formula; space group; functional; computed band-gap energy [eV]
Cs2RaNb2O7; C2/m; DFT (r2SCAN); 2.7
Pa2Am4O11; C2; DFT (r2SCAN); 0.2
TlMnTc2O8; C2/m; hybrid DFT (HSE06); 0.0
TiFe2Ni9; P4/mmm; hybrid DFT (HSE06); 0.0
Y3ReO7; C222_1; hybrid DFT (HSE06); 1.8
Hf3Co; Imm2; DFT (r2SCAN); 0.0
Y5Bi4P; I4/m; hybrid DFT (HSE06); 0.0
V4O7F5; C2; hybrid DFT (HSE06); 0.0